We ran LDA on CdZnSSe in P3m1 and found that its softest optical mode frequency at q = 0 (negative if unstable) is 27.36 1/cm. We ran LDA on Mg3NH3 in Pm-3m and found that its softest optical mode frequency at q = 0 (negative if unstable) is 187.2 1/cm. We ran MACE-MPA-0 (machine-learned potential) on LiBiHf2O6 in P4/mmm and found that its softest optical mode frequency at q = 0 (negative if unstable) is -251.0 1/cm. We ran PBE on SnWO5 in I4mm and found that its softest optical mode frequency at q = 0 (negative if unstable) is -155.1 1/cm. We ran PBE on V6SiAs in Pm-3 and found that its softest optical mode frequency at q = 0 (negative if unstable) is 158.7 1/cm. We ran PBEsol on calcium orthogermanate in P21/c and found that its softest optical mode frequency at q = 0 (negative if unstable) is 59.08 1/cm. When NbP in I41md (+0.5% biaxial strain in the (001) plane) is calculated with PBEsol, the softest optical mode frequency at q = 0 (negative if unstable) is 180.9 1/cm. When BaCaMgTeO6 in F-43m is calculated with PBEsol, the softest optical mode frequency at q = 0 (negative if unstable) is -152.5 1/cm, the orientationally averaged electronic relative permittivity εr,∞ is 3.916, the mean long-wavelength refractive index is 1.979 and the birefringence (ne − no) is 0.000. When strontium zirconate in Pm-3m (on the lattice of SrTiO3) is calculated with LAK, the softest optical mode frequency at q = 0 (negative if unstable) is -134.1 1/cm. We ran r2SCAN on zirconium carbide in P63/mmc (at 5 GPa) and found that its softest optical mode frequency at q = 0 (negative if unstable) is 214.9 1/cm. When Cd2STe in P-4m2 (+1.5% biaxial strain in the (110) plane) is calculated with LDA, the softest optical mode frequency at q = 0 (negative if unstable) is 35.64 1/cm. We ran PBEsol on cubic lanthanum aluminate in Pm-3m (-4.5% uniaxial strain along [111]) and found that its softest optical mode frequency at q = 0 (negative if unstable) is 142.6 1/cm. We ran PET-MAD-S 1.6 (machine-learned potential) on CuScSSe in Pmm2 and found that its softest optical mode frequency at q = 0 (negative if unstable) is 56.98 1/cm. When MoTiN2 in P4/mmm is calculated with PBEsol, the softest optical mode frequency at q = 0 (negative if unstable) is -222.1 1/cm. When zinc-blende GaAs in F-43m (+1.6% uniaxial strain along [110], other dimensions held) is calculated with GFN1-xTB (tight binding), the softest optical mode frequency at q = 0 (negative if unstable) is 203.4 1/cm. We ran MACE-MPA-0 (machine-learned potential) on Ag2Hg in P6/mmm (on the lattice of Ag2Bi) and found that its softest optical mode frequency at q = 0 (negative if unstable) is -47.75 1/cm.